Computed values

## C2H5(ads) on Rh(111) (1.9 CH3C5H4/nm² preadsorbed), surface cell area 1.57 nm²
optB88-vdW//rev-vdW-DF2 results
remark: the same calculation in rev-vdW-DF2 missed its lab check on clean surfaces
E_form using CH4 gas and H2 gas as references: 0.93 eV

## Al(Me-amd)(C2H5) adsorbed on Al/Cu-terminated η2-CuAl(001) (axes b < c < a), Me-amd: N,N'-dimethylacetamidinate
RPBE//rev-vdW-DF2 results
remark: the same calculation in rev-vdW-DF2 missed its lab check
formation energy w.r.t. Al(s) + CH4(g) + NH3(g) + H2(g): 5.36 eV

## CHOH adsorbed on a (211) iridium surface already carrying 1.6 acetylacetonate groups per square nanometer, 1.82 nm² cell, acac: acetylacetonate
rev-vdW-DF2 results
remark: this method missed its lab check on clean surfaces; the layer has a lower arrangement that the search missed; the search may have missed a lower arrangement of the layer
ΔE_f (vs. CH4(g), H2O(g), H2(g)): 0.45 eV

## oxygen adatom on the Ru(10-15) surface precovered with 1.8 ethylbenzene per nm², 1.69 nm² cell, PhEt: ethylbenzene
optB88-vdW//rev-vdW-DF2 results
remark: the same calculation in rev-vdW-DF2 missed its lab check on clean surfaces
E_form using H2O gas and H2 gas as references: -0.90 eV